Computed values

compound, symmetry, case, method, remark, minimum optical phonon frequency ω_min at the Γ point (imaginary modes negative) [cm^-1]
Cl6 K1 Li1 Pb2, "R3, #146", -, SevenNet-l3i5 (machine-learned potential), -, 44.62
Mo2 Ni8 Rh1, "C2/m, #12", -, DFT-PBEsol, -, 134.9
Ge1 Sc2 Se4, "Fd-3m, #227", -, GAM, -, 70.43
Ge1 Ir1 Ni3 Si1, "P-6m2, #187", -, PET-OMat-S (machine-learned potential), -, 37.64
Na1 S1 Sc1 Se1, "R3m, #160", -, DFT-PBEsol, -, 136.7
As1 Cu2 K1 O4, "I222, #23", -, MACE-MPA-0 (machine-learned potential), -, 61.21
C26H16, P-1, at 1 GPa, r2SCAN+D3(BJ), -, 55.86
La1 Lu1 Sb2, "P4/mmm, #123", -, PET-OMat-S (machine-learned potential), -, 48.28
Sc2Al2GaN5, R-3m, -, PBEsol0, -, 123.8
Cs2NpCl6, Fm-3m, -, DFT-PBEsol, -, 34.13
Mn6 Sn1 Zn1, "Pm, #6", -, MACE-MPA-0 (machine-learned potential), doubtful, 62.12
O1 Ti2 Zn1, "Cmcm, #63", -, SevenNet-l3i5 (machine-learned potential), -, -54.49